Computed values

MgHgTeSe in R3m, element: Mg by r2SCAN, with a core hole → mean Mg 2p3/2 binding energy with a core hole 50.77 eV, range of the Mg 2p3/2 binding energies over the sites 0.00 eV